DFT results

Compound	Symmetry	Method	Formation energy [eV/atom]
monoclinic Ca2ScAgTe4	P2/m, no. 10	PET-OMAD-S (machine-learned potential)	-1.1
Cd2Hg2SeTe2S	Cm	SevenNet-0+D3(BJ) (machine-learned potential)	-0.3
CaNi4Sn6	I-42m	r2SCAN+rVV10	-0.3
monoclinic Ga2Te4Se	C2/m, no. 12	HSE06+D3(BJ)	-0.2